* Ca2 Fe1 O6 Ta1 (space group P2_1/c, #14), (001) face: r²SCAN+U surface energy 1.33 J/m²
* Al1 Ga1 O3 (space group P2_1/c, #14): HSE formation energy -2.53 eV per atom
* Ca2 O5 Sc2 (space group P-3m1, #164): r²SCAN+rVV10 shear modulus 52 GPa, Young's modulus 137 GPa
* Ti13P2S27 (space group P3): HSE06+D3 density 3.44 g/cm³, energy above competing phases 57 meV/atom